Simulation summary

[HSE06] SnSi3 (P3m1, trigonal), +2.4% uniaxial strain along [1-100]: calculated bandgap = 0.37 eV
[GFN1-xTB (tight binding)] CSi9 (R3m, rhombohedral) (remark: doubtful: the gap is so narrow that the bands may be crossed or inverted): calculated bandgap = 0.13 eV
[PBE] PdTiSi4 (Amm2, orthorhombic), on the lattice of TiNiSi4: calculated bandgap = 0.00 eV
[LDA] PbZrBa2O6 (P4/mmm, tetragonal): calculated bandgap = 1.81 eV